DFT results

crystal  symmetry  system  theory  remark  result
gas-phase dissociation W(CO)4(SMe2) → W(CO)4 + Me2S  -  -  r²SCAN-D4//ωB97X-D3(BJ)  not checked against measurements  bond dissociation energy at 0 K 1.76 eV
non-crystalline TiO$_{2}$ with 4.1 surface OH groups per square nanometer  -  reaction butanal → butanal* (bound by its C and its O), A = 1.46 nm², P = 10 Pa  transition-state theory on optB88-vdW//r²SCAN+rVV10  r2SCAN+rVV10 missed its lab check on sticking probabilities; one patch of a glass that a learned potential made; with estimated vibrations  log10 of the rate constant of the reaction from the adsorbed state in s⁻¹ (250 °C) 7.0
N on O's site in amorphous Ga-Zn oxide (Ga:Zn = 2:1)  -  at an O site originally bonded to Ga at 1.85 Å, Ga at 2.03 Å, Zn at 2.12 Å, Zn at 2.15 Å, Fermi level at the conduction band minimum, against ½N2 and ½O2  DD-PBE0  a learned potential made the glass; not checked against measurements, and a related check on crystals missed; a single hole may be bound too weakly; one site in one model  formation energy (charge 0) 4.72 eV
clean monoclinic WO$_{3}$(001) surface  -  surface O atom (bonded to 2 W; 2.2 Å below the surface's top heavy atom; one of 8 alike)  HSE06 ΔSCF on r²SCAN+rVV10 geometries  its lab check passed, but had no case like this  core-level O 1s binding energy (from the vacuum level, calibrated to one measured line) 537.08 eV; core-level O 1s binding-energy shift (relative to the substrate's own line) 0.10 eV
AlN(0001) with 3/4 ML NH$_{2}$ and 1/4 ML NH$_{3}$ on the top-layer Al atoms  -  butanethiol adsorbed, 1.00 nm² surface unit cell  transition-state theory on rev-vdW-DF2//r²SCAN+rVV10  not checked against measurements; the polar slab has an unscreened field  log10 of the rate constant of molecular desorption in s⁻¹ (150 °C) 12.6
clean W(110) surface  -  reaction C4H10O3P* + H2 → BuPO3H2 + H* at a full inhibitor layer of butylphosphonic acid (bound by BuPO3H2 → PC4H10O3* + ½ H2; 5.4 per nm²), A = 1.48 nm², P = 10 Pa  transition-state theory on rev-vdW-DF2//r²SCAN+rVV10  r2SCAN+rVV10 missed its lab check on layers' densities and losses; the loss may only thin the layer  log10 of the net rate per site in s⁻¹, ignoring competing reactions (150 °C) -18.8; log10 of the net rate per site in s⁻¹, ignoring competing reactions (250 °C) -13.1; log10 of the net rate per site in s⁻¹, ignoring competing reactions (350 °C) -9.5; log10 of the net rate per site in s⁻¹, ignoring competing reactions (450 °C) -7.6
Ca and Ta co-doped wurtzite GaN (25% and 12.5% of cation sites, respectively)  -  zero stress, single Ga$_{30}$Ca$_{12}$Ta$_{6}$N$_{48}$ SQS, monodomain state  r²SCAN+rVV10  not checked against measurements; functionals disagree widely  piezoelectric constant e33 0.27 C/m²
TiN(111), with a full layer of O in the places of the next N, and H on one O in three  -  reaction O-H* + Hf(NMe2)4 → O-Hf(NMe2)3* + HNMe2 (Hf(NMe2)4 = tetrakis(dimethylamido)hafnium) at a full inhibitor layer of trimethoxy(propyl)silane (bound by Si(nPr)(OMe)3 + H* → SiC5H13O2* + CH4O; 1.8 per nm²), less one molecule per cell,, 1.62 nm² cell  optB88-vdW//r²SCAN+rVV10  not checked against measurements  reaction energy (from the separated reactants to the adsorbed products) -2.37 eV
GaInO$_{4}$Zn  R3m, No. 160  substitutional antimony on the gallium site, ordered structure, +2 charge state, defect concentration 1×10²⁰ cm⁻³, electron-phonon scattering neglected  PBEsol (partly with r²SCAN force constants) + T-matrix and Boltzmann transport  the same calculation in r2SCAN missed its lab check on dopants that give free carriers; the defect's scattering is probably a little low; the real, disordered material conducts heat much less well  mean phonon-defect scattering rate from the force-constant change alone (0.5 THz) 0.012 ns⁻¹; mean phonon-defect scattering rate from the force-constant change alone (1 THz) 0.16 ns⁻¹; mean phonon-defect scattering rate from the force-constant change alone (1.5 THz) 0.74 ns⁻¹; mean phonon-defect scattering rate from the force-constant change alone (2 THz) 2.4 ns⁻¹; mean phonon-defect scattering rate from the force-constant change alone (3 THz) 32 ns⁻¹; mean phonon-defect scattering rate from the force-constant change alone (4 THz) 40 ns⁻¹
H$_{2}$S adsorbed on the clean Mo(110) surface  -  not dissociated, surface concentration 0.89E14 cm-2  r²SCAN+rVV10  at best metastable, as a reacted form is lower in r2SCAN+rVV10  net Bader charge on the adsorbate -0.22 e; work function change on adsorption -0.60 eV
Zr5Sn3  P63/mcm  r2SCAN structure  r²SCAN + Boltzmann transport with a constant mean free path  not checked against measurements  transverse orbital magnetoresistance Δρ/ρ (averaged over three axes, with field times mean free path at 100 T nm) 2.1 %; transverse orbital magnetoresistance Δρ/ρ (averaged over three axes, with field times mean free path at 1000 T nm) 46 %; longitudinal orbital magnetoresistance Δρ/ρ (averaged over three axes, with field times mean free path at 100 T nm) 0.85 %; longitudinal orbital magnetoresistance Δρ/ρ (averaged over three axes, with field times mean free path at 1000 T nm) 15 %
amorphous indium gallium zinc oxide with an atomic ratio of In:Ga:Zn = 3:2:1  -  O atom (neighbours Ga at 1.84 Å (which has 4 O), Zn at 2.14 Å (6 O), In at 2.27 Å (5 O), In at 2.31 Å (6 O); 3.29 Å from the defect) at an O vacancy (charge +2; the missing O was bonded to 2 In, 1 Ga and 1 Zn; nearest metals Zn at 2.5 Å, In at 2.8 Å, Ga at 2.8 Å, In at 3.3 Å and In at 3.5 Å)  DFT (r2SCAN)  such values missed their lab check; a learned potential made the glass; includes a lasting rearrangement of the glass  quadrupole coupling C_Q of ¹⁷O 3.83 MHz; field-gradient asymmetry η 0.79
IrSi  Pnma, No. 62  isolated [010] nanowire with a diameter of 0.47 nm, made, 4 atoms/cell, cell formula Ir$_{2}$Si$_{2}$  DFT (r2SCAN)  this method missed its lab check on elements' work functions; may not be converged in k-points  work function 4.06 eV
the gas-phase reaction ZnCl2(NHMe2) → ZnCl2 + HNMe2  -  -  PBE0-D3(BJ)  -  Zn-N distance to the leaving ligand in the reactant 2.097 Å; total Wiberg-Mayer bond order to the leaving ligand 0.19; relaxed force constant of the bond that breaks 92 N/m; Bader charge on the leaving ligand in the reactant 0.14 e; electronic dissociation energy to unrelaxed fragments 139 kJ/mol
Mg and Hf co-doped wurtzite AlN (25% and 25% of cation sites, respectively)  -  zero stress, one Al$_{24}$Mg$_{12}$Hf$_{12}$N$_{48}$ SQS supercell, best unconstrained minimum-energy path found for switching 48 f.u.  r²SCAN+rVV10  -  volume per cation site (at the transition state) 23.09 Å³; c/a ratio (at the transition state) 1.324; computed band gap (at the transition state) 1.60 eV
Ag at the Σ27 (115)[1-10] symmetric tilt grain boundary in fcc Cu  -  substituting for Cu 1.4 Å from the boundary plane, one solute atom per 1.00 nm²  DFT (r2SCAN)  this method missed its lab check  segregation energy from a substitutional site in bulk Cu (negative if bound) -0.04 eV